## monoclinic BaW₂O₆ (space group #12)
r2SCAN+U results
remark: the magnetic order is undecided
largest local moment: 0.45 Bohr magnetons
μ_0M_s: 0.17 T
energy gain of the FM state over the most stable alternative spin configuration: 0.0 meV per magnetic atom

## monoclinic VSi₂O₆ (space group #15)
r2SCAN+U results
remark: the magnetic order is undecided
largest local moment: 0.79 Bohr magnetons
μ_0M_s: 0.11 T
energy gain of the FM state over the most stable alternative spin configuration: 0.0 meV per magnetic atom

## monoclinic AuTaSbS₅ (space group #6)
r2SCAN+rVV10 results
largest local moment: 0.36 Bohr magnetons
μ_0M_s: 0.00 T
absolute spin polarisation at the Fermi level: 0.00 %
energy gain of the FM state over the most stable alternative spin configuration: -11 meV per magnetic atom

## monoclinic TlFeO(CO₃) (space group #13)
r2SCAN+U results
largest local moment: 3.93 Bohr magnetons
μ_0M_s: 0.00 T
energy gain of the FM state over the most stable alternative spin configuration: -175 meV per magnetic atom

## hexagonal Zr₂CrMn₂Pd₁₃ (space group #189)
r2SCAN results
remark: the magnetic order is undecided
largest local moment: 4.01 Bohr magnetons
μ_0M_s: 0.18 T
absolute spin polarisation at the Fermi level: 13 %
energy gain of the FM state over the most stable alternative spin configuration: -347 meV per magnetic atom

## Li2Mn3Rh2O10 (space group I41)
r2SCAN+U results
remark: the magnetic order is undecided
largest local moment: 2.69 Bohr magnetons
μ_0M_s: 0.59 T
energy gain of the FM state over the most stable alternative spin configuration: 0.0 meV per magnetic atom

## monoclinic Mg₇Zn₂Fe₂₁O₃₉N (space group #8)
r2SCAN results
largest local moment: 3.91 Bohr magnetons
μ_0M_s: 1.17 T
energy gain of the FM state over the most stable alternative spin configuration: -158 meV per magnetic atom

## monoclinic LaCu₂InO₅ (space group #7)
r2SCAN results
largest local moment: 0.64 Bohr magnetons
μ_0M_s: 0.00 T
energy gain of the FM state over the most stable alternative spin configuration: -1 meV per magnetic atom

## trigonal BiInNbTe₅ (space group #143)
r2SCAN+rVV10 results
remark: the magnetic order is undecided
largest local moment: 0.34 Bohr magnetons
μ_0M_s: 0.02 T
absolute spin polarisation at the Fermi level: 3 %
energy gain of the FM state over the most stable alternative spin configuration: 0.0 meV per magnetic atom

## tetragonal Fe₃IrPd₂ (space group #123)
r2SCAN results
largest local moment: 3.38 Bohr magnetons
μ_0M_s: 0.00 T
absolute spin polarisation at the Fermi level: 0.00 %
energy gain of the FM state over the most stable alternative spin configuration: -54 meV per magnetic atom

## monoclinic Mn₃As₄ (space group #12)
r2SCAN results
largest local moment: 3.34 Bohr magnetons
μ_0M_s: 0.85 T
absolute spin polarisation at the Fermi level: 55 %
energy gain of the FM state over the most stable alternative spin configuration: 29 meV per magnetic atom

## CuPt2ScO6 (space group Cm)
r2SCAN results
largest local moment: 0.61 Bohr magnetons
μ_0M_s: 0.00 T
absolute spin polarisation at the Fermi level: 0.00 %
energy gain of the FM state over the most stable alternative spin configuration: -6 meV per magnetic atom

## Heusler Fe₂TiSn
r2SCAN results
largest local moment: 2.19 Bohr magnetons
μ_0M_s: 0.00 T
absolute spin polarisation at the Fermi level: 0.00 %

## Cr6Pt (space group C2/m)
r2SCAN results
largest local moment: 2.85 Bohr magnetons
μ_0M_s: 0.00 T
absolute spin polarisation at the Fermi level: 0.00 %

## monoclinic Mg₃RuO₅ (space group #11)
r2SCAN results
largest local moment: 0.99 Bohr magnetons
μ_0M_s: 0.00 T
absolute spin polarisation at the Fermi level: 0.00 %

## CrNb2S4 (space group P-3m1)
r2SCAN+rVV10 results
largest local moment: 3.25 Bohr magnetons
μ_0M_s: 0.00 T
absolute spin polarisation at the Fermi level: 0.00 %
energy gain of the FM state over the most stable alternative spin configuration: -142 meV per magnetic atom

## marcasite-type NiSe2 (space group Pnnm)
r2SCAN+rVV10 results
largest local moment: 1.15 Bohr magnetons
μ_0M_s: 0.00 T
energy gain of the FM state over the most stable alternative spin configuration: -140.9 meV per magnetic atom

## Ag3NiNbO5 (space group P1)
r2SCAN+U results
largest local moment: 1.69 Bohr magnetons
μ_0M_s: 0.00 T
energy gain of the FM state over the most stable alternative spin configuration: -2 meV per magnetic atom

## Cr5Ge (space group Immm)
r2SCAN results
largest local moment: 2.64 Bohr magnetons
μ_0M_s: 0.30 T
absolute spin polarisation at the Fermi level: 99 %

## NdMn2GeSi (space group I4mm)
r2SCAN results
remark: 4f moments left out
largest local moment: 3.54 Bohr magnetons
μ_0M_s: 0.00 T
absolute spin polarisation at the Fermi level: 0.00 %
energy gain of the FM state over the most stable alternative spin configuration: -80 meV per magnetic atom

## hexagonal CoPd₄Sb₂ (space group #185)
r2SCAN+rVV10 results
remark: the magnetic order is undecided
largest local moment: 1.89 Bohr magnetons
μ_0M_s: 0.00 T
absolute spin polarisation at the Fermi level: 0.00 %
energy gain of the FM state over the most stable alternative spin configuration: -3 meV per magnetic atom

## YRuVO6 (space group P-1)
r2SCAN results
largest local moment: 0.67 Bohr magnetons
μ_0M_s: 0.00 T

## rhombohedral Fe₆RhGaN₂ (space group #166)
r2SCAN results
remark: the magnetic order is undecided
largest local moment: 2.49 Bohr magnetons
μ_0M_s: 1.70 T
absolute spin polarisation at the Fermi level: 62 %
energy gain of the FM state over the most stable alternative spin configuration: 3 meV per magnetic atom

## triclinic Fe₂HfO₅ (space group #2)
r2SCAN+U results
largest local moment: 3.96 Bohr magnetons
μ_0M_s: 0.00 T
energy gain of the FM state over the most stable alternative spin configuration: -165.2 meV per magnetic atom

## cubic TiV₂Si (space group #216)
r2SCAN results
largest local moment: 1.66 Bohr magnetons
μ_0M_s: 0.00 T
absolute spin polarisation at the Fermi level: 50 %

## triclinic MgMnTa₂Se₆ (space group #1)
r2SCAN+rVV10 results
remark: the magnetic order is undecided
largest local moment: 4.22 Bohr magnetons
μ_0M_s: 0.11 T
absolute spin polarisation at the Fermi level: 11 %
energy gain of the FM state over the most stable alternative spin configuration: -32 meV per magnetic atom

## orthorhombic Cr₂NiIn (space group #35)
r2SCAN results
largest local moment: 3.00 Bohr magnetons
μ_0M_s: 0.00 T
absolute spin polarisation at the Fermi level: 0.00 %

## triclinic Mg₂InO₄ (space group #1)
r2SCAN results
largest local moment: 0.58 Bohr magnetons
μ_0M_s: 0.01 T
energy gain of the FM state over the most stable alternative spin configuration: -22 meV per magnetic atom

## monoclinic MnGeSi₂N₅ (space group #14)
r2SCAN results
largest local moment: 3.07 Bohr magnetons
μ_0M_s: 0.00 T
energy gain of the FM state over the most stable alternative spin configuration: -254.3 meV per magnetic atom

## orthorhombic Zn₃NiS₅ (space group #31)
r2SCAN+rVV10 results
largest local moment: 1.40 Bohr magnetons
μ_0M_s: 0.00 T
energy gain of the FM state over the most stable alternative spin configuration: -99.2 meV per magnetic atom

## cubic Ni₃Pd₅ (space group #229)
r2SCAN results
largest local moment: 1.04 Bohr magnetons
μ_0M_s: 0.46 T
absolute spin polarisation at the Fermi level: 78 %
energy gain of the FM state over the most stable alternative spin configuration: 7 meV per magnetic atom

## monoclinic TiGe₃N₅ (space group #11)
r2SCAN results
remark: the magnetic order is undecided
largest local moment: 0.26 Bohr magnetons
μ_0M_s: 0.01 T
absolute spin polarisation at the Fermi level: 5 %
energy gain of the FM state over the most stable alternative spin configuration: 0.0 meV per magnetic atom